Task: estimate the DFT-r2SCAN result for rhombohedral NiAgS2 [R-3m, rhombohedral].
Answer: interband imaginary permittivity ε″ at 0.5 eV 24, interband imaginary permittivity ε″ at 0.75 eV 7.6, interband imaginary permittivity ε″ at 1 eV 8.5, interband imaginary permittivity ε″ at 1.25 eV 18, interband imaginary permittivity ε″ at 1.5 eV 8.6 and interband imaginary permittivity ε″ at 2 eV 8.8